- LaInScAlO₆ (I-4, No. 82): DFT-PBE (remark: doubtful: it includes the strain energy of another functional's geometry) formation energy from the elements -2.73 eV per atom
- sodium bismuth oxide NaBiO₂ (R-3m, No. 166): MACE-MPA-0 (machine-learned potential) formation energy from the elements -1.46 eV per atom
- silver copper indium sulfide AgCuIn₂S₄ (I-4, No. 82): PET-MAD-S 1.6 (machine-learned potential) formation energy from the elements -0.62 eV per atom
- ordered In₀.₅Ga₁.₅NAs (Pm, No. 6): SevenNet-l3i5 (machine-learned potential) formation energy from the elements -0.07 eV per atom
- Co9Ag (Amm2): DFT-PBEsol (remark: doubtful: it includes the strain energy of another functional's geometry) formation energy from the elements 0.16 eV per atom
- niobium tungsten silicide Nb₃WSi₈ (Immm, No. 71): DFT (LDA) (remark: doubtful: it includes the strain energy of another functional's geometry) formation energy from the elements -0.52 eV per atom
- YInGa₂Al₂P₆ (Cm, No. 8): DFT (LDA) formation energy from the elements -0.49 eV per atom
- Ga3AlN3Sb (Pmm2): DFT-PBEsol formation energy from the elements -0.48 eV per atom